Calculated properties

formula	symmetry	method	average nearest-neighbor distance around Si (CN = 6) [Å]
WSi3O8	#21	DFT (PBEsol)	1.809
Ni6TiSi2Ge2	Amm2	r2SCAN meta-GGA	2.299